First-principles data

When Bi substituting for Cu in chalcopyrite CuInS2 [I-42d] (1 in 8) is calculated with r2SCAN, the a is 5.570 Å, the c-axis lattice parameter is 11.40 Å, the mean distance between the dopant and its 4 nearest neighbours is 2.790 Å and the ΔV$_{atom}$/V$_{atom}$ is 4.197 %.
When a $\mathrm{Cd_{In}}$ center in trigonal Mg$_{2}$Y$_{3}$In intermetallic [No. 164] (x_Cd = 25%) is calculated with optB88-vdW, the density of states N(E) averaged over approximately E$_{F}$ ± 0.4 eV is 0.915 states/eV per atom.
We ran PET-OMat-S (machine-learned potential) on trigonal LaVN$_{2}$ (lanthanum vanadium nitride) [No. 152] and found that its G$_{Hill}$ is 56.19 GPa, its E$_{VRH}$ is 147.0 GPa, its elastic constant C$_{11}$ is 189.9 GPa, its elastic constant C$_{12}$ is 82.55 GPa, its elastic constant C$_{13}$ is 93.05 GPa and its elastic constant C$_{33}$ is 241.0 GPa.
When Pd6CuAg3Sb2 [Cm] is calculated with r2SCAN, the density of states N(E) averaged over approximately E$_{F}$ ± 0.4 eV is 0.359 states/eV per atom.
We ran HSE06 on monoclinic Zn$_{2}$WO$_{4}$ (zinc tungsten oxide) [No. 15] and found that its calculated max. energy gap near E$_{F}$ is 2.074 eV and its calculated HOMO-LUMO energy gap ΔE$_{HL}$ is 2.074 eV.
When tetragonal NiAu$_{8}$ intermetallic [No. 139] is calculated with PBEsol (remark: without LO-TO splitting), the highest phonon wavenumber at q = 0 (without LO–TO splitting) is 153 cm-1.
We ran r2SCAN on a $\mathrm{v_{Sb}}$ (q = 0) center (4-fold site) in tetragonal MgLa$_{2}$Ni$_{4}$Sb$_{3}$ (magnesium lanthanum nickel antimonide) [No. 115] (30-site supercell) and found that its density of states N(E) averaged over approximately E$_{F}$ ± 0.4 eV is 0.701 states/eV per atom.
We ran HSE03 on a (110) slab of tetragonal Co$_{2}$PtNi$_{2}$ intermetallic [No. 139] (3.6 Å thick) (remark: doubtful: the cells may be in different spin or electronic states, so their differences needn't come from the stated change) and found that its net spin moment is 1.3 μB/atom.
When the (010) surface of Ba6O5F [C2/m] (11.6 Å film) is calculated with HISS (remark: doubtful: it includes the strain energy of another functional's geometry), the surface energy σ is 0.8 J/m^2.
We ran r2SCAN+SOC on the (100) surface of SrMgHfPt2 [I-4m2] (4.3 Å film) and found that its work function φ is 3.0 eV.
When tetragonal Sc$_{2}$HfIn intermetallic [No. 123] is calculated with PBEsol, the calculated electronic band gap is 0.0 eV.
We ran HSE06 on a (11$\bar{2}$0) slab of rhombohedral Cu$_{3}$Al$_{4}$ intermetallic [No. 166] (7.0 Å thick) (remark: doubtful: it includes the strain energy of another functional's geometry) and found that its surface energy σ is 1.1 J/m^2.
We ran SevenNet-0 (machine-learned potential) on a (110) slab of cubic ErTl intermetallic [No. 221] (5.3 Å thick) and found that its surface energy σ is 0.6 J/m^2.
When monoclinic BaIrO3 [C2/m] is calculated with HSE06, the largest local magnetic moment (spin contribution) is 0.680 Bohr magnetons.
We ran r2SCAN on the (11-20) surface of BaSrPBr [R3m] (4.5 Å film) and found that its calculated electronic band gap is 1.6 eV.
When triclinic HMnCl$_{3}$ [No. 2] is calculated with rVV10 (remark: not the ground state), the calculated max. energy gap near E$_{F}$ is 1.597 eV and the calculated HOMO-LUMO energy gap ΔE$_{HL}$ is 1.597 eV.
We ran HISS on the (100) surface of BaYNO [Pca21] (3.6 Å film) and found that its ionisation energy is 3.2 eV.
When the (100) surface of SrRu2GeAs [I4mm] (8.5 Å film) is calculated with r2SCAN, the density of states N(E) averaged over approximately E$_{F}$ ± 0.2 eV is 0.705 states/eV per atom.
When monoclinic Na$_{3}$InP$_{2}$O$_{8}$ [No. 12] is calculated with r2SCAN+D3(BJ)-ATM, the calculated max. energy gap near E$_{F}$ is 4.289 eV and the calculated HOMO-LUMO energy gap ΔE$_{HL}$ is 4.289 eV.
We ran HSE06 on a (10$\bar{1}$0) slab of hexagonal ScAg$_{3}$Zn$_{2}$ intermetallic [No. 194] (3.9 Å thick) and found that its work function φ is 3.9 eV.
When a (101) film of LaSc5Zn4 (about 10 Å thick (on the ordered crystal's own axes), with Hf for the outermost Sc) is calculated with r2SCAN, the density of states N(E) averaged over approximately E$_{F}$ ± 0.2 eV is 1.042 states/eV per atom.
When a 2D form of monoclinic ordered WSe$_{0.5}$Te$_{1.5}$ [No. 6] (number of layers: 1) is calculated with r2SCAN+rVV10 (remark: doubtful), the work function φ is 4.5 eV.
We ran r2SCAN on a neutral Ga vacancy (6-fold site) in Mg2Ga3AlO8 [C2/m] (28-atom cell) and found that its calculated max. energy gap near E$_{F}$ is 3.035 eV and its calculated HOMO-LUMO energy gap ΔE$_{HL}$ is 0.000 eV.
We ran PBEsol on a (11$\bar{2}$0) slab of rhombohedral BaAgF$_{6}$ (barium silver fluoride) [No. 166] (3.8 Å thick) and found that its work function φ is 7.4 eV.